DFT results

At the PBEsol level, Y₂Sc₃N₅ (No. 166) shows a length of lattice vector a of 3.273 angstrom, a cell length c of 40.06 angstrom, a density of 5.131 g/cc and a nearest-neighbor distance averaged over all atoms of 2.295 angstrom.